According to r2SCAN, the O-site N dopant in amorphous InGaZnO (In/Ga/Zn = 5/1/6) (EF at the conduction band edge, referenced to half the total energies of N2 and O2) (remark: a learned potential made the glass; not checked against measurements, and a related check on crystals missed; a single hole may be bound too weakly) has a SD of E_form over sites (charge state 0) of 0.16 eV.
At the DD-PBE0 level, interstitial H in amorphous In-Ga oxide (In:Ga = 1:2) (Fermi level at the conduction band minimum, against ½H2) (remark: a learned potential made the glass; not checked against measurements; some of its traps are shallow in r2SCAN, and may ionise in a larger cell) shows a SD of E_form over sites (charge state -1) of 0.40 eV.
According to HSE06 (relaxed in HSE06), H_i in a-In-Ga-O (In:Ga = 1:5) (EF at the CBM, referenced to ½H2) (remark: a learned potential made the glass; not checked against measurements) has a SD of E_form over sites (charge state +1) of 0.29 eV and a site-to-site spread (1σ) in the formation energy of the -1 state with only the hydride counted for the -1 state of 0.26 eV.
According to DD-PBE0, the O-site N dopant in amorphous InGaZnO (In/Ga/Zn = 2/1/1) (EF at the conduction band edge, referenced to half the total energies of N2 and O2) (remark: a learned potential made the glass; not checked against measurements, and a related check on crystals missed; a single hole may be bound too weakly) has a SD of E_form over sites (charge state 0) of 0.23 eV.
According to HSE06 (relaxed in HSE06), H_i in a-In-Zn-O (In:Zn = 1:5) (EF at the CBM, referenced to ½H2) (remark: a learned potential made the glass; not checked against measurements; some of its traps are shallow in r2SCAN, and may ionise in a larger cell) has a SD of E_form over sites (charge state -1) of 0.40 eV.
According to HSE06 (relaxed in HSE06), substitutional Cl on the O site in amorphous In-Zn-O (In:Zn = 1:1) (EF at the conduction band edge, referenced to half the total energies of Cl2 and O2) (remark: a learned potential made the glass; not checked against measurements; the sites that gave a value needn't be typical; some sites trap no further electrons; some of its traps are shallow in r2SCAN, and may ionise in a larger cell) has a SD of E_form over sites (charge state -1) of 0.82 eV.
At the HISS level, one H substituting for O in amorphous In-Ga-Zn oxide (In:Ga:Zn = 1:2:1) (EF at the conduction band edge, referenced to half the total energies of O2 and H2) (remark: a learned potential made the glass; not checked against measurements) shows a SD of E_form over sites (charge state +1) of 0.35 eV.
According to DD-PBE0, F on O's site in amorphous In-Ga-Zn oxide (In:Ga:Zn = 1:3:6) (Fermi level at the conduction band minimum, against ½F2 and ½O2) (remark: a learned potential made the glass; not checked against measurements) has a SD of E_form over sites (charge state +1) of 0.27 eV.
According to HSE06, substitutional Cl at the O site in low-density amorphous InGaZnO4 (ρ = 4.75 g/cm³) (EF at the conduction band edge, referenced to half the total energies of Cl2 and O2) (remark: a learned potential made the glass; not checked against measurements; some of its traps are shallow in r2SCAN, and may ionise in a larger cell) has a SD of E_form over sites (charge state -1) of 0.50 eV.
According to HSE06, interstitial H in amorphous In-Ga-Zn oxide (In:Ga:Zn = 1:1:4) (Fermi level at the conduction band minimum, against ½H2) (remark: a learned potential made the glass; not checked against measurements; some of its traps are shallow in r2SCAN, and may ionise in a larger cell) has a SD of E_form over sites (charge state -1) of 0.44 eV.
According to HSE06, an O vacancy in amorphous Ga2O3 (Fermi level at the conduction band minimum, against ½O2) (remark: a learned potential made the glass; not checked against measurements) has a SD of E_form over sites (charge state +2) of 0.74 eV and a SD of E_form over sites (charge state 0) of 0.36 eV.
According to HSE06 (relaxed in HSE06), interstitial Cl in amorphous In-Zn oxide (In:Zn = 1:3) (Fermi level at the conduction band minimum, against ½Cl2) (remark: a learned potential made the glass; not checked against measurements) has a SD of E_form over sites (charge state -1) of 0.20 eV.